{"compound": "the gas-phase dissociative ionization e⁻ + PCl2(NEtMe) → PCl(NEtMe)⁺ + Cl + 2 e⁻", "method": "CCSD(T)//ωB97X-D3(BJ)", "remark": "not checked against measurements", "thermochemical threshold energy at 0 K [eV]": 9.94}
{"compound": "O⁺ fragment ion production via e⁻ + SOF4 → SF4 + O⁺ + 2e⁻ in the gas phase", "method": "r2SCAN-D4//ωB97X-D3(BJ)", "remark": "not checked against measurements", "thermochemical threshold energy at 0 K [eV]": 17.49}
{"compound": "the gas-phase dissociative electron attachment e⁻ + BF2Cl → BFCl⁻ + F", "method": "PBE0-D3(BJ)//ωB97X-D3(BJ)", "remark": "not checked against measurements", "thermochemical threshold energy at 0 K [eV]": 5.86}
{"compound": "gas-phase dissociative electron attachment e⁻ + TaF5(NCMe) → TaF4(NCMe) + F⁻", "system": "NCMe: acetonitrile", "method": "B2GP-PLYP-D3(BJ)//ωB97X-D3(BJ)", "remark": "not checked against measurements", "thermochemical threshold energy at 0 K [eV]": 2.92}
{"compound": "ion-pair production in the gas phase (e + IrH(CO) → Ir(CO)⁺ + H⁻ + e)", "method": "CCSD(T)//ωB97X-D3(BJ)", "remark": "not checked against measurements; includes a large, rough spin-orbit shift", "thermochemical threshold energy at 0 K [eV]": 10.76}
{"compound": "gas-phase ion-pair formation e⁻ + AlH(nBu) → Al(nBu)⁺ + H⁻ + e⁻", "method": "r2SCAN-D4//ωB97X-D3(BJ)", "remark": "not checked against measurements", "thermochemical threshold energy at 0 K [eV]": 8.52}
{"compound": "gas-phase dissociative ionization e⁻ + HfMeF → HfF⁺ + CH3 + 2 e⁻", "method": "B2GP-PLYP-D3(BJ)//ωB97X-D3(BJ)", "remark": "not checked against measurements; the spin-orbit correction may lower a closed shell slightly too much", "thermochemical threshold energy at 0 K [eV]": 10.05}
{"compound": "the gas-phase ion-pair formation e⁻ + GeHF2Cl → GeF2Cl⁺ + H⁻ + e⁻", "method": "CCSD(T)//ωB97X-D3(BJ)", "remark": "not checked against measurements", "thermochemical threshold energy at 0 K [eV]": 12.22}
{"compound": "gas-phase dissociative ionization e⁻ + SnMe3(tBu) → SnMe3⁺ + tBu + 2 e⁻", "method": "B2GP-PLYP-D3(BJ)//ωB97X-D3(BJ)", "remark": "not checked against measurements", "thermochemical threshold energy at 0 K [eV]": 8.90}
{"compound": "the gas-phase ion-pair formation e⁻ + Ga(allyl) → Ga⁺ + allyl⁻ + e⁻", "method": "CCSD(T)//ωB97X-D3(BJ)", "remark": "not checked against measurements", "thermochemical threshold energy at 0 K [eV]": 7.78}
{"compound": "the gas-phase dissociative electron attachment e⁻ + SiFClBr → SiClBr⁻ + F", "method": "ωB97M-V//ωB97X-D3(BJ)", "remark": "not checked against measurements", "thermochemical threshold energy at 0 K [eV]": 3.27}
{"compound": "gas-phase electron-impact dissociative ionization e + SnBr2I → SnBr2⁺ + I + 2e", "method": "B2GP-PLYP-D3(BJ)//ωB97X-D3(BJ)", "remark": "not checked against measurements", "thermochemical threshold energy at 0 K [eV]": 10.35}
{"compound": "the gas-phase dissociative ionization e⁻ + SiH3Br → SiH2Br⁺ + H + 2 e⁻", "method": "ωB97M-V//ωB97X-D3(BJ)", "remark": "not checked against measurements", "thermochemical threshold energy at 0 K [eV]": 11.56}
{"compound": "gas-phase dissociative ionization e⁻ + ZnEt(NHMe) → ZnEt + NHMe⁺ (rearranged) + 2 e⁻", "method": "B2GP-PLYP-D3(BJ)//ωB97X-D3(BJ)", "remark": "not checked against measurements", "thermochemical threshold energy at 0 K [eV]": 9.12}
{"compound": "Br⁺ fragment ion production via e⁻ + VBr4 → VBr3 + Br⁺ + 2e⁻ in the gas phase", "method": "B2GP-PLYP-D3(BJ)//ωB97X-D3(BJ)", "remark": "not checked against measurements; an electronic state is unsure", "thermochemical threshold energy at 0 K [eV]": 14.73}
{"compound": "gas-phase dissociative electron attachment e⁻ + toluene → Ph + CH3⁻", "method": "r2SCAN-D4//ωB97X-D3(BJ)", "remark": "not checked against measurements", "thermochemical threshold energy at 0 K [eV]": 4.14}